Computed values

With a mean-field microkinetic model on rev-vdW-DF2 (worse than guessing on published processes), we obtain for the Mo(N(CH₃)₂)4/NH₃ thermal ALD process for Mo on Mo(110) (doses: 10 Pa for 2 s then 100 Pa for 10 s, with 5 s purges) (remark: this model missed its lab check; the model has no sink for the precursor's carbon, so any that stays limits growth; saturation is unsure, as dense layers rebuild the surface; no growth of Mo, with solid C favoured; that may be false, as this functional puts deposition too far uphill) a net Mo GPC at 100 °C of 0.00 atoms/nm², a net Mo GPC at 200 °C of 0.00 atoms/nm², a net Mo GPC at 300 °C of 0.00 atoms/nm² and a net Mo GPC at 400 °C of 0.00 atoms/nm².